Computed values

| crystal | symmetry | case | method | remark | result |
|---|---|---|---|---|---|
| Mn3AlC | Pm-3m | at 10 GPa | SevenNet-l3i5 (machine-learned potential) | - | V/N 11 Å³ per atom |
| ordered Ta0.5Nb0.5Al3 | P4/mmm, tetragonal | under biaxial strain of +0.5% in the (001) plane | RPBE | - | density of states within about 0.2 eV of the Fermi energy 0.133 states/eV per atom |
| Sr2NbSnO6 | P4/mmm | - | rVV10 | doubtful: it includes the strain energy of another functional's geometry | ΔEf -2.7 eV per atom |
| MnTe | P63/mmc | +3.38% shear strain between [0001] and [11-20] | MACE-MPA-0 (machine-learned potential) | - | E_strained − E_unstrained 2.147 meV/atom; shear stress component 0.854 GPa |